First-principles data

* diamond cubic Si, S–Ni defect pair (S(Si)–Niᵢ), charge +2, C1 symmetry: PBEsol at r2SCAN's lattice length of the S–Ni bond at the defect center in a supercell of 64 lattice sites with single-k-point sampling 2.158 Å